Calculations on B19 MoRh (uniaxial strain ∥ [010]: +1.2%) with PBEsol yield a longest Rh bond length in the first coordination shell of 2.760 Å and an average lateral strain of -0.264 %.

With rVV10, we obtain for F₆O₂Rh [P-1, triclinic] (at 8 GPa) a longest Rh bond length in the first coordination shell of 1.888 Å and a ΔV/V0 of -19.85 %.

With PBEsol, we obtain for HfRh₄Ta₃ [Cm, monoclinic] (biaxially strained by +0.8% in the (001) plane) a longest Rh bond length in the first coordination shell of 3.241 Å and an out-of-plane strain normal to (001) of -0.661 %.

Calculations on C₂RhY [Amm2, orthorhombic] (uniaxial strain ∥ [010]: -1%) with r2SCAN yield a longest Rh bond length in the first coordination shell of 2.131 Å and an average lateral strain of 0.406 %.

With r2SCAN, we obtain for Ga₂Mg₃Rh [Immm, orthorhombic] (uniaxial strain ∥ [100]: +1%) a longest Rh bond length in the first coordination shell of 2.733 Å.

With r2SCAN, we obtain for RhW [Pmma, orthorhombic] (biaxially strained by +2.4% in the (010) plane) a longest Rh bond length in the first coordination shell of 2.844 Å and an out-of-plane strain normal to (010) of -1.128 %.

Calculations on Au₂Pt₃Rh₃Zn₄ [I4/mmm, tetragonal] (uniaxial strain ∥ [001]: -2.4%) with r2SCAN (remark: doubtful: two programs disagree under PBEsol) yield a longest Rh bond length in the first coordination shell of 3.010 Å.

With r2SCAN, we obtain for Hf₂NbRh₆Zn₃ [Immm, orthorhombic] (uniaxial strain ∥ [010]: -1.5%) a longest Rh bond length in the first coordination shell of 3.172 Å and an average lateral strain of 0.630 %.